First-principles data

La3GeTe2 (Fddd, orthorhombic) was studied in r²SCAN+D4, where its volume per atom equals 33 Å^3/atom.